Crystal	Case	Method	Remark	Result
amorphous oxide with a metal composition of In:Ga:Zn = 3:1:1	Ga atom (with a share of the trapped electrons; neighbours O at 1.89, 1.89 and 1.93 Å; nearest metal Ga at 2.45 Å; 4.5 Å from the defect) at interstitial H (charge -1; as a hydroxyl; nearest metals Zn at 2.5 Å, In at 2.6 Å, In at 2.6 Å, Ga at 2.6 Å and In at 2.9 Å)	LAK on r2SCAN geometries	such values missed their lab check; a learned potential made the glass; metals trap two of the electrons, and in HSE06 such forms are almost never as stable as charge +1; includes a lasting rearrangement of the glass	⁷¹Ga quadrupolar coupling constant C_Q -17.3 MHz; EFG tensor asymmetry 0.38
diffusion of magnesium atoms along the Σ9 coincidence-site-lattice symmetric tilt boundary (221)[1-10] in fcc copper	-	r²SCAN	this method missed its lab check	segregation energy relative to the most stable site in bulk Cu (negative = favourable) -0.32 eV
GaP (F-43m) with Si on 1.56% of the P sites (3.9×10²⁰ cm⁻³)	periodic array of neutral dopants, at the undoped r2SCAN lattice, no spin-orbit coupling	TASK on r2SCAN geometries	not checked against measurements	number of valence-band holes per acceptor 1
reaction AlH2(Cp)* → AlH2* + (Cp)* on Al-terminated NiAl(100)	-	harmonic transition-state theory on RPBE//rev-vdW-DF2	the barrier may be far too high, as the top wasn't joined to the reactant; no saddle, as the path falls straight to the products	log10 of the reverse rate coefficient in s⁻¹ per surface site at 300 °C, for unit coverages of the reacting species 2.9; log10 of the reactive uptake coefficient per gas-surface collision at T = 300 °C 0.0